DFT results

formula & space group & system & method & remark & result \\
\hline
pre-reactive complex for the protonolysis reaction RhCl(CO)2 + N2H4 → Rh(NH2NH)(CO)2 + HCl in the gas phase & - & singlet & PW6B95-D3(BJ)//ωB97X-D3(BJ) & not checked against measurements & enthalpy change from the free reactants at 298 K -152.3 kJ/mol \\
a-InGaZnO4 at a low density of 5.24 g/cm³ & - & O atom (bonded to 2 In and 1 Ga at 1.82 to 2.15 Å), defect-free, quenched sample 5 & LAK on r2SCAN geometries & such values missed their lab check; a learned potential made the glass & C_Q(¹⁷O) 3.69 MHz \\
bare Cu(111) & - & reaction [C4H9S]* + AlMe2(OiPr) → Me* + [C4H9S]AlMe(OiPr) (AlMe2(OiPr) = isopropoxodimethylaluminium) at a full inhibitor layer of butanethiol (bound by BuSH → C4H9S* + ½ H2; 6.1 per nm²), less one molecule per cell,, 1.48 nm² cell, gas at 10 Pa & transition-state theory on r2SCAN+rVV10 & not checked against measurements; the separated products may be too high; with estimated vibrations & Ea,des of the gaseous product at 250 °C (Arrhenius) 0.96 eV; log10 A (s⁻¹) for desorption of the gaseous product at 250 °C 19.5; log10 of the rate coefficient for desorption of the gaseous product in s⁻¹ at 250 °C 10.2 \\
gaseous NiO(OH) & - & name: hydroxooxonickel & r2SCAN-D4//ωB97X-D3(BJ) & the doublet is spin-contaminated, so the true gap may differ much & electronic energy difference E(doublet) − E(quartet) 0.39 eV \\
Si-Si bond oxidation by H2O2 in water (silicon cluster model SiH2(OH)-SiF3) & - & 3 further explicit waters, etchant at 1 mol/L, multistep oxidation & ωB97M-V/SMD//B3LYP-D4 & this method missed its lab check; the change with temperature is unreliable & Δ‡G at 80 °C (greatest increase from the reactants or any preceding local minimum) 62.1 kJ/mol; decadic logarithm of the Eyring–Polanyi rate per bond in s⁻¹ at 80 °C with etchant at 1 mol dm⁻³ 3.7 \\
OH-terminated α-Al2O3(0001) with 15.3 bridging OH nm⁻² & - & band of the O-H stretch of hydrogen-bonded OH bonded to two Al and Mo (the lower in wavenumber of 2 such; one mode per cell) at the reacting site after the step O-H* + MoOCl4 → O-MoOCl3* + HCl, 1.4 nm² cell & GGA-PBEsol & not checked against measurements; the product may have lower forms; rough, from few k-points & per-cell infrared absorption intensity summed over x and y in the surface plane 910 km/mol \\
adjacent V_W–H_ad pair in a free-standing 2H-WSe2 monolayer & - & - & rev-vdW-DF2 & such values missed their lab check & trap level Et − Ev (1+/0) 0.07 eV; trap depth Ec − Et (1+/0) 1.53 eV; defect level ε(+1/0) with respect to the vacuum level -5.24 eV; trap level Et − Ev (0/1−) 0.97 eV; trap depth Ec − Et (0/1−) 0.63 eV; defect level ε(0/-1) with respect to the vacuum level -4.35 eV \\
gas-phase abstraction Ru(PhEt)(chd) + CH3 → Ru(cyclo[C(CH2CH2)CHCHCHCHCH])(chd) + CH4 & - & PhEt: ethylbenzene, chd: 1,3-cyclohexadiene & ωB97M-V//ωB97X-D3(BJ) & - & transmission coefficient κ (Eckart tunneling, highest TS, 100 °C) 13; transmission coefficient κ (Eckart tunneling, highest TS, 200 °C) 4.3; transmission coefficient κ (Eckart tunneling, highest TS, 300 °C) 2.6; transmission coefficient κ (Eckart tunneling, highest TS, 400 °C) 2 \\
the third transition state in the aqueous cleavage of the Ga-O bond of Ga(OH)2(H2O)-OGa(OH)2(H2O) (a cluster model of Ga2O3) by two HF & - & 3 further explicit waters, etchant at 1 mol/L, its parts already together, a path on which the metal first binds the new group; at this point: Ga-O breaks & B3LYP-D4/C-PCM & - & interatomic distance r(Ga-O) for the bond to the departing group 2.767 Å; absolute value of the imaginary frequency 103 cm^-1 \\
reaction Al(CH3)(Cp)* → Al(Cp)* + CH3* on Al/Rh-terminated RhAl(110) & - & - & harmonic transition-state theory on optB88-vdW//rev-vdW-DF2 & the same calculation in rev-vdW-DF2 missed its lab check on barriers & log10 of the forward rate constant in s⁻¹ at 200 °C 3.2; log10 of the forward rate constant in s⁻¹ at 300 °C 5.1; log10 of the forward rate constant in s⁻¹ at 400 °C 6.4; 300 °C reverse rate constant per site at unit coverages, log10(k/s⁻¹) 5.8 \\
c-In2O3 & - & substitutional Si on the In site complexed with substitutional Si on the In site, charge +2, on the In site with 6 O at 2.13 to 2.23 Å & r²SCAN & such values missed their lab check & initial-state O 1s ΔBE referenced to the defect-free host (1 atom, distance to defect center 1.4 Å, algebraic minimum over 2 nonequivalent sites at that distance) 0.41 eV; initial-state O 1s core-level binding energy shift relative to the pristine crystal for an atom 1.4 Å from the defect center (higher value of 2 inequivalent site types at that distance) 0.48 eV; O 1s XPS binding energy shift from the pristine host (initial-state approximation, one atom 2.4 Å away from the defect center) 0.82 eV; initial-state chemical shift of the oxygen 1s binding energy, referenced to the perfect host, for the atom with the 3rd highest value among 3 distinct kinds located 2.5 Å from the centre of the defect 0.80 eV; O 1s BE shift vs. defect-free bulk in the initial-state approximation (single atom 2.5 Å from the defect centre, 2nd highest in value of 3 environments at this distance) 0.88 eV; initial-state ΔEB(O 1s), defective minus perfect crystal, for a single atom 2.5 Å from the defect centre (highest signed value of 3 site types there) 1.04 eV \\
cubic SiC & F-43m, No. 216 & in shear on (111) along [-1-12], other stresses relaxed & r²SCAN & not checked against measurements & critical engineering shear strain at the stress peak 30.4 % \\
gaseous Ni(dmap) & - & name: (1-dimethylamino-2-propoxo)nickel & binary-encounter-Bethe (BEB) theory on Hartree-Fock orbitals with an ωB97M-V threshold & not checked against measurements; Hartree-Fock's electronic state may differ from DFT's & total cross section for ionization by electron impact at 8 eV 0.377 Å²; total cross section for ionization by electron impact at 10 eV 0.872 Å²; total cross section for ionization by electron impact at 12 eV 1.50 Å²; total cross section for ionization by electron impact at 15 eV 2.81 Å²; total cross section for ionization by electron impact at 20 eV 6.13 Å²; total cross section for ionization by electron impact at 30 eV 11.6 Å² \\
tetragonal (P42/nmc) ZrO2 with Sc on 3.12% of the cation sites and Nb on 3.12% of the cation sites & - & stress-free, one quasi-random Zr30ScNbO64 cell & r2SCAN+rVV10 & this method missed its lab check & mean static k value at fixed strain 50.5; minimum principal static dielectric constant (clamped, constant strain) 18.5; intermediate principal component of the static permittivity tensor (clamped) 66.0; maximum principal value of the clamped static dielectric tensor (constant strain) 67.1 \\
gas-phase dissociative ionization e⁻ + IrCp(CO)(py) → IrCp(CO)⁺ + pyridine + 2 e⁻ & - & py: pyridine & ωB97M-V//ωB97X-D3(BJ) & not checked against measurements & 0 K thermochemical threshold energy 8.66 eV \\
the gas-phase reaction Zn(acac)2(NHMe2) → Zn(acac)2 + HNMe2 & - & acac: acetylacetonato & a collision-limit estimate on ωB97M-V//PBE0-D3(BJ) & not checked against measurements & upper-limit estimate of log10(k∞ / s⁻¹) at T = 200 °C 11.8; upper-limit estimate of log10(k∞ / s⁻¹) at T = 300 °C 12.8 \\
slab of Ge(111) whose top-layer atoms are each capped with one H & - & etch step (*Ge)SiHF2 + H2O(g) → *GeH + SiHF2(OH)(g) (H2O breaking the last Si-Ge back bond), 1.25 nm² cell & r2SCAN+rVV10 & so low a frequency is only rough & lower bound on the imaginary frequency of the transition state 159 cm^-1 \\
CH3Br adsorbed on Si-terminated tetragonal MoSi2(112) & - & - & optB88-vdW//rev-vdW-DF2 & the same calculation in rev-vdW-DF2 missed its lab check & surface binding energy of the adsorbate, Eb (negative if bound) -0.47 eV; formation energy w.r.t. CH4(g) + HBr(g) + H2(g) 0.26 eV \\
amorphous mixed oxide of indium, gallium and zinc in the atomic proportions 3:1:1 & - & In atom (bonded to 6 O; 3.67 Å from the defect) at an O vacancy holding one H (charge -1; as H on metal; the missing O was bonded to 3 In and 1 Ga; nearest metals Ga at 1.7 Å, In at 2.4 Å, In at 2.6 Å, In at 2.9 Å and In at 3.4 Å) & r²SCAN & such values missed their lab check, which had only other elements; a learned potential made the glass; it may ionize in a larger cell; metals trap two of the electrons, and in HSE06 such forms are almost never as stable as charge +1; includes a lasting rearrangement of the glass & nuclear quadrupole interaction constant C_Q(¹¹⁵In) 154 MHz; quadrupolar asymmetry parameter ηQ 0.38 \\
amorphous SiO2 with 4.1 OH per nm² & - & etch step (*O)2Si(OH)2 + H2O(g) → (*O)Si(OH)3 + *OH (H2O breaking the Si-O back bond), at a site where one Si atom starts bonded to O at 1.60, O at 1.63, O at 1.64, O at 1.64 Å, 1.45 nm² cell & HSE06-D3(BJ)//r2SCAN+rVV10 & not checked against measurements; one patch of a glass that a learned potential made; one site of one small amorphous model; the surface is metastable, as it has a lower form & ΔE_ads before reaction (negative if bound) -0.55 eV \\
monoclinic SrHg2Sn2 & C2/m, No. 12 & r2SCAN structure, axes b < c < a & HSE06 & - & resistivity scaling figure of merit ρλ (constant-λ approximation, from orientation-averaged σ) 43.7 ×10⁻¹⁶ Ω m² \\
polar orthorhombic HfO2 (space group 29) with cation-site Y at 6.25% and compensating O vacancies on 1.56% of the O sublattice & - & (111) film at -1% biaxial strain, one quasi-random Hf30Y2O63 cell, single domain, axis 1 the long one and 3 along the polarization as counted from fluorite & r²SCAN & not checked against measurements & clamped-film piezoelectric coefficient d33,f along the film normal -2.45 pm/V \\
bare Pt(111) & - & reaction HfCp2Cl2 → C10H9Cl2Hf* + H* (by C-H scission; HfCp2Cl2 = dichlorobis(cyclopentadienyl)hafnium), 1.07 nm² cell & optB88-vdW//r2SCAN+rVV10 & not checked against measurements; its electronic state is in doubt & ΔE_rxn (separated reactants → adsorbed products, surface annealed) -1.36 eV \\
ethylenediamine-promoted hydrolytic cleavage of the Si–N bond of Si(NH2)3-NH2 (a cluster representing silicon nitride) in water & - & 3 further explicit waters, etchant at 1 mol/L, associative path & B3LYP-D4/C-PCM & this method missed its lab check; ωB97M-V's Si-N barriers are far below those from measured etch rates & increase in Gibbs energy at 25 °C across the pair of points setting the barrier in ωB97M-V 61.7 kJ/mol \\
monoclinic HfO2 & P21/c & Na on Hf's site, charge -2, spin 1/2, about C1 symmetry, nucleus: Na with 7 O at 2.20 to 2.45 Å, part of the defect, 2.36 Å from the atom with the most spin & r2SCAN on HSE06 geometries & this charge is never the stable one; the isotropic part lacks core polarization & ²³Na isotropic hyperfine coupling constant 1.84 MHz; ²³Na axial hyperfine parameter b (with A∥ = a + 2b) 3.32 MHz \\
Mo(110), with half a layer of O in threefold hollows (2×1) & - & N atom (bonded to 4 Mo of the surface) of adsorbed atomic N, coverage 0.89 per nm² & r2SCAN+rVV10 & - & shortest N–Mo bond length to the surface 1.95 Å; maximum bond length r_max(N–Mo_surf) 2.16 Å; height along the surface normal, measured from the adsorbate-free slab's topmost heavy atom -0.4 Å \\
fluorinated m-ZrO2(-111) with 18.0 F/nm² & - & reaction Zr(CO)* + 4 F* → Zr vacancy + ZrF4(CO)(g) at a top Zr atom (originally bonded to already come out onto the surface, 6.4 Å from its site, and has 6 F), in a rebuilt form of the surface, 1.33 nm² cell & RPBE//r2SCAN+rVV10 & not checked against measurements; a state may be metastable; the surface has many rebuilt forms, and lower ones may exist; the surface is metastable, as it has a lower form & desorption energy of the volatile etch product 0.46 eV \\
crystalline silicon (Fd-3m) with 7.7×10²⁰ cm⁻³ of arsenic impurities occupying 1.56% of the lattice sites & - & periodic array of neutral dopants, at the undoped r2SCAN lattice, no spin-orbit coupling & LAK on r2SCAN geometries & not checked against measurements & doped-to-undoped band velocity ratio at the Fermi surface, corrected for supercell band folding 0.97; spectral weight of the unfolded band at the Fermi surface 80 %; site-projected band weight on As (Fermi surface) 6.2 %; host band weight on the substitution site before doping (at the Fermi surface) 1.6 % \\
gas-phase abstraction reaction of HfF4 with SiH3 to give HfF3 and SiH3F & - & - & transition-state theory with Eckart tunneling on PW6B95-D3(BJ)//ωB97X-D3(BJ) & not checked against measurements; strong spin-orbit coupling is left out & log10(k∞/cm³ molecule⁻¹ s⁻¹) at 100 °C -17.7; log10(k∞/cm³ molecule⁻¹ s⁻¹) at 200 °C -16.6; log10(k∞/cm³ molecule⁻¹ s⁻¹) at 300 °C -15.9; log10(k∞/cm³ molecule⁻¹ s⁻¹) at 400 °C -15.3 \\
gaseous ReHCl4 & - & - & PBE0-D3(BJ)//ωB97X-D3(BJ) & the singlet is spin-contaminated, so the true gap may be twice this; strong spin-orbit coupling is left out & ΔE(triplet → singlet) 29.8 kJ/mol \\
pristine Cu(111) against a methylated amorphous SiO2 model of SiOCH bearing 2.8 Si-CH3 and 1.4 OH groups per nm² & - & initial uptake of dicarbonyl(cyclopentadienyl)(ethyl)ruthenium after the inhibitor bis(dimethylamino)dimethylsilane (100 Pa; a full layer wherever it stays), precursor at 10 Pa & transition-state theory on optB88-vdW//r2SCAN+rVV10 (no better than guessing on published processes) & r2SCAN+rVV10 missed its lab check on sticking probabilities; first steps on ideal surfaces, not a film's selectivity; one patch of a glass that a learned potential made; the limits are for a further step that takes 1 s or no time; the slab may have a lower form; this approach missed its lab check on selectivity; uptake on Cu(111) may be too low & lower estimate of log10 of the relative uptake rate, Cu(111) vs. SiOCH, at T = 150 °C 8.6; lower estimate of log10 of the relative uptake rate, Cu(111) vs. SiOCH, at T = 250 °C 6.0; lower estimate of log10 of the relative uptake rate, Cu(111) vs. SiOCH, at T = 350 °C 3.3; upper bound on log10 of the uptake-rate ratio, Cu(111) to SiOCH, at 150 °C 13.5; upper bound on log10 of the uptake-rate ratio, Cu(111) to SiOCH, at 250 °C 10.0; upper bound on log10 of the uptake-rate ratio, Cu(111) to SiOCH, at 350 °C 8.0 \\
wurtzite GaN alloyed with Be and Zr at 8.33% and 8.33% of the cation sites, respectively & - & stress-free, one quasi-random Ga40Be4Zr4N48 cell & HSE06 & not checked against measurements & a-axis length 3.196 Å; c lattice parameter 5.150 Å \\